We ran r²SCAN on SrCaYRuO6 (Pc) and found that its density is 5.20 g/cm³, its energy above competing phases is 17 meV/atom and its cohesive energy is 5.86 eV/atom.

When SrFeSbO5 (Pbam) is calculated with r²SCAN+U, the density is 5.42 g/cm³ and the energy above competing phases is 68 meV/atom.

When Fe₂Co₂Al₇ (No. 139) is calculated with r²SCAN, the density is 5.12 g/cm³, the energy above competing phases is 11 meV/atom, the cohesive energy is 4.34 eV/atom and the states at Fermi level is 0.19 per eV per atom.

When Mg₄V₂O₉ (No. 165) is calculated with r²SCAN, the density is 3.83 g/cm³, the energy above competing phases is 70 meV/atom and the cohesive energy is 5.57 eV/atom.

We ran r²SCAN on Fe₃GaN (No. 166) and found that its density is 7.49 g/cm³, its energy above competing phases is 175 meV/atom, its cohesive energy is 4.41 eV/atom and its states at Fermi level is 0.19 per eV per atom.

We ran r²SCAN on monoclinic wolframite ScNbO₄ and found that its density is 4.80 g/cm³, its energy above competing phases is -54 meV/atom and its cohesive energy is 7.00 eV/atom.

When Mg₃Se₂S (No. 36) is calculated with r²SCAN, the density is 2.92 g/cm³, the energy above competing phases is 9 meV/atom and the cohesive energy is 3.72 eV/atom.

We ran r²SCAN on Cu₂MnTe₃ (No. 11) and found that its density is 6.35 g/cm³, its energy above competing phases is 18 meV/atom, its cohesive energy is 3.22 eV/atom and its states at Fermi level is 0.39 per eV per atom.

We ran r²SCAN+U on MnSeO₃ (No. 62) and found that its density is 4.87 g/cm³ and its energy above competing phases is 10 meV/atom.

When Co₂RuAl (No. 225) is calculated with r²SCAN, the density is 8.26 g/cm³, the energy above competing phases is 112 meV/atom, the cohesive energy is 5.08 eV/atom and the states at Fermi level is 0.27 per eV per atom.

We ran r²SCAN on Ca2BeN2 (I4/mmm) and found that its density is 2.70 g/cm³, its energy above competing phases is -38 meV/atom and its cohesive energy is 4.66 eV/atom.

When Mg₈In (No. 12) is calculated with r²SCAN, the density is 2.53 g/cm³, the energy above competing phases is 11 meV/atom, the cohesive energy is 1.83 eV/atom and the states at Fermi level is 0.34 per eV per atom.

We ran r²SCAN on Dy₃Pt₅Ga₆ (No. 59) and found that its density is 12.53 g/cm³, its energy above competing phases is -11 meV/atom and its states at Fermi level is 0.48 per eV per atom.

In experiments on Fe3B (tetragonal, I-4), the density is 7.3 g/cm³. When orthorhombic Fe₃B is calculated with r²SCAN, the density is 7.45 g/cm³, the energy above competing phases is 21 meV/atom, the cohesive energy is 5.21 eV/atom and the states at Fermi level is 0.43 per eV per atom.

When Y₄IrAg (No. 216) is calculated with r²SCAN, the density is 7.05 g/cm³, the energy above competing phases is 12 meV/atom, the cohesive energy is 4.91 eV/atom and the states at Fermi level is 0.96 per eV per atom.

When BaUO4 (Pbcm) is measured, the density is 7.56 g/cm³ (orthorhombic, 298 K). When BaUO4 (Pbcm) is calculated with r²SCAN, the density is 7.49 g/cm³, the energy above competing phases is -70 meV/atom and the cohesive energy is 6.59 eV/atom.

In the lab, NaTaO3 (Pnma) shows a density of 7.119 g/cm³ (perovskite type, X-ray cell volume). When orthorhombic NaTaO3 (Pnma) is calculated with r²SCAN, the density is 7.15 g/cm³, the energy above competing phases is -56 meV/atom and the cohesive energy is 6.41 eV/atom.

Experimentally, Cu2Sb (P4/nmm) has a density of 8.42 g/cm³ (cuprostibite, calculated from cell, natural mineral, X-ray). We ran r²SCAN+rVV10 on cuprostibite (Cu₂Sb) and found that its density is 8.66 g/cm³, its cohesive energy is 3.66 eV/atom and its states at Fermi level is 0.264 per eV per atom.

Experimentally, Y2O3 (Ia-3) has a cohesive energy of 6.92 eV per atom. Experimentally, Y2O3 (bcc, Ia-3) has a density of 5.03 g/cm³. We ran r²SCAN on Gd2S3-type Y₂O₃ and found that its density is 5.86 g/cm³, its energy above competing phases is 101 meV/atom and its cohesive energy is 7.12 eV/atom.

We ran r²SCAN on AcIr₂Ge₂ (No. 129) and found that its density is 12.90 g/cm³, its energy above competing phases is -48 meV/atom, its cohesive energy is 5.91 eV/atom and its states at Fermi level is 0.54 per eV per atom.

We ran r²SCAN on Ga₂AlTe₃ (No. 12) and found that its density is 4.69 g/cm³, its energy above competing phases is -1 meV/atom and its cohesive energy is 3.14 eV/atom.

In experiments on Rh2Si (Pnma), the density is 9.9 g/cm³ (α-Co2Si type). When Rh₂Si (No. 62) is calculated with r²SCAN, the density is 9.86 g/cm³, the energy above competing phases is -33 meV/atom, the cohesive energy is 5.93 eV/atom and the states at Fermi level is 0.75 per eV per atom.

When Ti4NbN4 (I4/m) is calculated with r²SCAN, the density is 5.89 g/cm³, the energy above competing phases is 31 meV/atom, the cohesive energy is 6.63 eV/atom and the states at Fermi level is 0.43 per eV per atom.

We ran r²SCAN on HgBeTe2 (I-42d) and found that its density is 6.85 g/cm³, its energy above competing phases is 19 meV/atom and its cohesive energy is 2.51 eV/atom.